{"compound": "zinc-blende SnGe", "method": "r2SCAN+rVV10", "modulus of rigidity (G) [GPa]": 36, "elastic modulus (E) [GPa]": 89}
{"compound": "Nb4InAlC2", "space_group": "P-6m2", "method": "r²SCAN", "modulus of rigidity (G) [GPa]": 112, "elastic modulus (E) [GPa]": 276}
{"compound": "Rh3Cr", "space_group": "Pm-3m", "method": "r²SCAN", "modulus of rigidity (G) [GPa]": 143, "elastic modulus (E) [GPa]": 359}
{"compound": "Mg2SrN2", "space_group": "P-3m1", "method": "r2SCAN+rVV10", "modulus of rigidity (G) [GPa]": 79, "elastic modulus (E) [GPa]": 189}
{"compound": "IrNaO2", "space_group": "R-3m", "method": "r²SCAN", "modulus of rigidity (G) [GPa]": 73, "elastic modulus (E) [GPa]": 186}
{"compound": "Ba2NiWO6", "space_group": "Fm-3m", "method": "r2SCAN+rVV10", "modulus of rigidity (G) [GPa]": 80, "elastic modulus (E) [GPa]": 205}
{"compound": "Al2Ta3N", "space_group": "P4_132", "method": "r²SCAN", "modulus of rigidity (G) [GPa]": 133, "elastic modulus (E) [GPa]": 333}
{"compound": "AgGa5Se4S4", "space_group": "P-4", "method": "r²SCAN", "modulus of rigidity (G) [GPa]": 24, "elastic modulus (E) [GPa]": 62}
{"compound": "ZnRb2GeTe4", "space_group": "I-42m", "method": "r2SCAN+rVV10", "modulus of rigidity (G) [GPa]": 13, "elastic modulus (E) [GPa]": 33}
{"compound": "FeCo6Ga3", "space_group": "R3m", "method": "r²SCAN", "modulus of rigidity (G) [GPa]": 95, "elastic modulus (E) [GPa]": 245}
{"compound": "TlO(CH4N2)(CH4PO3N2)(CH5PO3N2)2(OH)2", "space_group": "P1", "method": "r2SCAN+rVV10", "modulus of rigidity (G) [GPa]": 10, "elastic modulus (E) [GPa]": 27}
{"compound": "CdY2", "space_group": "P6_3/mmc", "method": "r²SCAN", "modulus of rigidity (G) [GPa]": 30, "elastic modulus (E) [GPa]": 77}
{"compound": "Sb2AsSe2", "space_group": "R-3m", "method": "r2SCAN+D4", "modulus of rigidity (G) [GPa]": 12, "elastic modulus (E) [GPa]": 33}
{"compound": "MoTaC", "space_group": "C2/m", "method": "r²SCAN", "modulus of rigidity (G) [GPa]": 151, "elastic modulus (E) [GPa]": 383}
{"compound": "ZnHgSe2", "space_group": "I-42d", "method": "r²SCAN", "modulus of rigidity (G) [GPa]": 21, "elastic modulus (E) [GPa]": 56}
{"compound": "Sc6Pd7Al16", "space_group": "Fm-3m", "method": "r²SCAN", "modulus of rigidity (G) [GPa]": 69, "elastic modulus (E) [GPa]": 175}